First-principles data

compound, system, theory, remark, "infrared intensity (per cell, summed over both in-plane directions) [km/mol]"
H-capped (001) face of silicon with 2×1 periodicity, "band of the rock of SiH2 bonded to two Si (the lower in wavenumber of 2 such; one mode per cell) at the reacting site before the step H* + H* → H2(g) (with one atom from each of two neighbouring top atoms that aren't dimerised (SiH-H and SiH-H); each site atom also has an outer H), simulation cell of 2.4 nm²", PBEsol, "not checked against measurements; less sure, as it couples to atoms that were held; rough, from few k-points", 18